According to r2SCAN shifted to the HSE06 gap, Ba$_3$Cu$_2$Al$_2$F$_{16}$ (P2$_1$) has a long-wavelength refractive index of 1.47, a high-frequency dielectric constant ε$_∞$ of 2.16, a 589 nm refractive index of 1.48, a long-wavelength Δn of 0.017, an optical anisotropy Δn (589 nm) of 0.018 and an Abbe value of 110. According to r2SCAN, AgTeSe2 (I4/mmm) has a width of the photon-energy range with hyperbolic dispersion of 0.00 eV and a mean imaginary part of the interband dielectric function from 800 to 2500 nm of 44. At the HSE06 level, CdNpCl$_6$ (C2/m) shows a calculated direct gap E$_g$^dir of 3.47 eV. According to r2SCAN, VCoIr$_6$ (P4/mmm) has an unscreened plasma frequency of 4.15 eV, a root-mean-square Fermi velocity of 3.33 ×10⁵ m/s, a ρ$_{0λ}$ product of 11.1 ×10⁻¹⁶ Ω m², a ħω_p,min of 3.96 eV, a Drude plasma energy (maximum over directions) of 4.50 eV and a ρ$_{0λ}$ along the best axis of 8.95 ×10⁻¹⁶ Ω m². According to r2SCAN+rVV10, C$_4$H$_{12}$BN (P$\bar{1}$) has a 2p orbital population per N atom (occupied states) of 3.9 and a DOS-weighted average of E − E$_{VBM}$ over occupied N 2p states of -5.96 eV. At the r2SCAN+U+rVV10 level, CsTl$_2$MnBr$_5$ (I4/mcm) shows a total magnetic moment per atom of 0.0 μB per atom. According to r2SCAN, Pd6AuIn8 (R-3) has a minimum Pd–In interatomic distance of 2.73 Å and a minimum Pd–Au interatomic distance of 2.82 Å. At the r2SCAN level, Sc$_7$As$_2$Te$_2$ (Imm2) shows an imaginary part of the dielectric constant due to interband transitions at 3 eV of 7.9 and an imaginary part of the dielectric constant due to interband transitions at 5 eV of 8.5. According to r2SCAN+rVV10, Ca$_2$AgBiSe$_4$ (P2/m) has a linear pressure coefficient of E$_g$ of 10.9 meV/GPa, a calculated hydrostatic deformation potential of the gap (dE_g/dlnV) of -0.64 eV, a calculated logarithmic volume derivative of the minimum direct bandgap of -0.75 eV and a modulus of hydrostatic compression of 58.6 GPa. At the r2SCAN level, Ba$_2$CrTaS$_6$ (Fm$\bar{3}$m) shows a CBM effective mass of 0.60 m₀. According to HSE06, K$_3$AgCo$_2$F$_9$ (C2/m) has a calculated direct gap E$_g$^dir of 0.99 eV. At the r2SCAN level, Ba$_2$AgIn$_2$ (C2/m) shows a shortest In–In bond length of 2.87 Å, a minimum Ag–In interatomic distance of 2.93 Å, a minimum Ba–Ag interatomic distance of 3.54 Å and a minimum Ba–In interatomic distance of 3.54 Å. According to r2SCAN, Zr2Pt2Bi (P4/mbm) has an ε$_1$ at 633 nm of -1.4 and a dielectric loss factor ε″ at 633 nm wavelength of 23. At the r2SCAN level, Hf$_2$Pd$_3$In (Cmmm) shows an average Bader charge of Hf of 1.72 e, an average Bader charge of Pd of -1.23 e and an average Bader charge of In of 0.25 e. According to r2SCAN+U, Ba$_2$Ti$_6$O$_{13}$ (C2/m) has a V$_{zz}$ at the Ba nucleus of 10.1 ×10²¹ V/m², a quadrupole asymmetry parameter for barium of 0.59, a modulus of the barium nuclear quadrupole coupling e²Qq/h of 57.6 MHz and a highest Ba NQR frequency of 30.4 MHz. At the r2SCAN level, the 151Eu Mössbauer resonance in Eu$_3$OsO$_7$ (Cmcm) shows a site-averaged isomer shift δ$_{IS}$ (rel. to EuF$_3$) of -0.3 mm/s.